{"formula": "trigonal Hg2PCl", "sg": "#156", "xc": "DFT (PBE)", "remark": "doubtful", "mean Fermi velocity ⟨vF⟩ [10⁵ m/s]": 3.692}
{"formula": "monoclinic ordered Ge0.25Si0.75O2", "sg": "#12", "case": "ε_biax = +1.5% in the (010) plane", "xc": "PET-MAD-S 1.6 (machine-learned potential)", "atomic volume [Å^3/atom]": 8.3}
{"formula": "cubic V6FeNi", "sg": "#200", "xc": "DFT (PBEsol)", "density of electronic states g(E) within roughly 0.2 eV on either side of the Fermi level [states/eV per atom]": 0.843}
{"formula": "rutile MgF2", "case": "ε_biax = +1% in the (001) plane", "xc": "DFT (PBE)", "total (electronic + ionic) dielectric constant": 5.5, "experiment": "unstrained MgF2 (P42/mnm): static permittivity = 5.5"}